Crystal & Symmetry & Theory & Result \\
\hline
KZn(HPO4)(H2PO4)·H2O & P-1 & r2SCAN + spin-orbit coupling & valence spin splitting 0.00 meV; valence spin splitting coefficient α 0.00 eV Å; conduction spin splitting 0.00 meV; conduction spin splitting coefficient α 0.00 eV Å \\
Fe5Ir3 & Cmmm & r2SCAN + spin-orbit coupling & magnetic anisotropy constant 2.72 MJ/m³; magnetic anisotropy energy 0.36 meV per magnetic atom; magnetic anisotropy field 3.3 T; magnetic hardness parameter 0.90; bound on the energy product 830 kJ/m³; spin magnetisation 2.04 T \\
Ru2GaB2 & No. 139 & r²SCAN & shear modulus 136 GPa; Young's modulus 346 GPa; Poisson ratio 0.27; density 9.04 g/cm³; hydrostatic bulk modulus 255 GPa; universal anisotropy index 0.13 \\
SrCoZn3 & No. 221 & r²SCAN & mean Bader charge (Sr) 1.39 e; mean Bader charge (Co) -0.60 e; mean Bader charge (Zn) -0.26 e \\
Sc2Al & No. 194 & r²SCAN & mean Bader basin volume (Sc) 14.1 Å³; mean Bader basin volume (Al) 35.6 Å³ \\
MnNi2Zn & Fm-3m & r²SCAN & log moment slope with log volume 0.42; hydrostatic bulk modulus 162 GPa \\
La6NiAg & No. 139 & r²SCAN & states at the Fermi level 1.13 per eV per atom \\
LiPbNpCl6 & P-31c & HSE06 & calculated least direct gap 3.67 eV \\